Computed values

CaAg3Ga2 (space group P6/mmm, hexagonal) / r2SCAN, with independent particles / film's extinction coefficient k at 365 nm: 2.02 / film's refractive index n at 365 nm: 1.08
Sr2TaN3 (space group C2/c, monoclinic) / r2SCAN with the gap of HSE06, with independent particles / film's extinction coefficient k at 365 nm: 0.02 / film's refractive index n at 365 nm: 2.80
Co3Al4 (space group R-3m) / r2SCAN, with independent particles / film's extinction coefficient k at 365 nm: 1.59 / film's refractive index n at 365 nm: 2.38
Sc6As5Te (space group P63/mmc) / r2SCAN, with independent particles / film's extinction coefficient k at 365 nm: 2.04 / film's refractive index n at 365 nm: 2.84
L12 Fe3Pt / r2SCAN, with independent particles / film's extinction coefficient k at 365 nm: 3.20 / film's refractive index n at 365 nm: 2.25
Ba3NiO5 (space group I4/mcm) / r2SCAN, with independent particles / film's extinction coefficient k at 365 nm: 0.26 / film's refractive index n at 365 nm: 1.98
K2TeO3 (space group P-3, trigonal) / r2SCAN with the gap of HSE06, with independent particles / film's extinction coefficient k at 365 nm: 0.00 / film's refractive index n at 365 nm: 1.82
HfTiN2 (space group P4/mmm) / r2SCAN, with independent particles / film's extinction coefficient k at 365 nm: 0.71 / film's refractive index n at 365 nm: 1.88
Cu6AgGa6 (space group Immm, orthorhombic) / r2SCAN, with independent particles / film's extinction coefficient k at 365 nm: 3.31 / film's refractive index n at 365 nm: 1.41
CaGe (space group Cmcm, orthorhombic) / r2SCAN, with independent particles / film's extinction coefficient k at 365 nm: 2.47 / film's refractive index n at 365 nm: 2.93
La4Ni3Sb8 (space group I-42m, tetragonal) / r2SCAN+rVV10, with independent particles / film's extinction coefficient k at 365 nm: 2.10 / film's refractive index n at 365 nm: 2.63
Hf (space group Im-3m, cubic) / r2SCAN, with independent particles / film's extinction coefficient k at 365 nm: 1.92 / film's refractive index n at 365 nm: 2.82
Sc5Ge2Te2 (space group Cmce) / r2SCAN+rVV10, with independent particles / film's extinction coefficient k at 365 nm: 1.82 / film's refractive index n at 365 nm: 2.52
LaPd8Cu4 (space group I4/mmm, tetragonal) / r2SCAN, with independent particles / film's extinction coefficient k at 365 nm: 3.01 / film's refractive index n at 365 nm: 2.26
NaSr3 (space group Pm-3m) / r2SCAN, with independent particles / film's extinction coefficient k at 365 nm: 1.42 / film's refractive index n at 365 nm: 0.55
V6AlSn (space group P4/mmm, tetragonal) / r2SCAN, with independent particles / film's extinction coefficient k at 365 nm: 3.06 / film's refractive index n at 365 nm: 2.76
ZrAs (space group Fm-3m, cubic) / r2SCAN, with independent particles / film's extinction coefficient k at 365 nm: 1.86 / film's refractive index n at 365 nm: 2.69
PdIn3Sn4 (space group I4/mmm, tetragonal) / r2SCAN+rVV10, with independent particles / film's extinction coefficient k at 365 nm: 4.05 / film's refractive index n at 365 nm: 0.95
SrPd8Cu4 (space group I4/mmm, tetragonal) / r2SCAN, with independent particles / film's extinction coefficient k at 365 nm: 2.71 / film's refractive index n at 365 nm: 2.18
CaPtIn (space group Pnma, orthorhombic) / r2SCAN, with independent particles / film's extinction coefficient k at 365 nm: 2.43 / film's refractive index n at 365 nm: 1.73
ordered Ga0.25Al0.75N (space group Pm, monoclinic) / r2SCAN with the gap of HSE06, with independent particles / film's extinction coefficient k at 365 nm: 0.00 / film's refractive index n at 365 nm: 2.16
MnGa2O4 (space group Fd-3m, cubic) / r2SCAN+U with the gap of HSE06, with independent particles / film's extinction coefficient k at 365 nm: 0.04 / film's refractive index n at 365 nm: 2.04
wurtzite LiBr / r2SCAN+rVV10 with the gap of HSE06, with independent particles / film's extinction coefficient k at 365 nm: 0.00 / film's refractive index n at 365 nm: 1.74
BaLaO (space group P4/nmm) / r2SCAN, with independent particles / film's extinction coefficient k at 365 nm: 0.99 / film's refractive index n at 365 nm: 1.18
LaAuSb2 (space group P4/nmm, tetragonal) / r2SCAN, with independent particles / film's extinction coefficient k at 365 nm: 2.75 / film's refractive index n at 365 nm: 2.25
YOs2Si2 (space group I4/mmm, tetragonal) / r2SCAN, with independent particles / film's extinction coefficient k at 365 nm: 1.61 / film's refractive index n at 365 nm: 2.70
SrZnSb2 (space group Pnma) / r2SCAN+rVV10, with independent particles / film's extinction coefficient k at 365 nm: 2.75 / film's refractive index n at 365 nm: 3.03
Cu6Mn9O20 (space group Cm, monoclinic) / r2SCAN+U with the gap of HSE06, with independent particles / film's extinction coefficient k at 365 nm: 1.08 / film's refractive index n at 365 nm: 2.24
Sr2ZnF2 (space group I4/mmm, tetragonal) / r2SCAN, with independent particles / film's extinction coefficient k at 365 nm: 0.94 / film's refractive index n at 365 nm: 1.71
RuSb (space group Pnma, orthorhombic) / r2SCAN+rVV10, with independent particles / film's extinction coefficient k at 365 nm: 1.89 / film's refractive index n at 365 nm: 3.18
CaHfS3 (space group Pnma, orthorhombic) / r2SCAN with the gap of HSE06, with independent particles / film's extinction coefficient k at 365 nm: 0.86 / film's refractive index n at 365 nm: 3.43
Ti5Bi4 (space group I4/m, tetragonal) / r2SCAN, with independent particles / film's extinction coefficient k at 365 nm: 2.21 / film's refractive index n at 365 nm: 2.71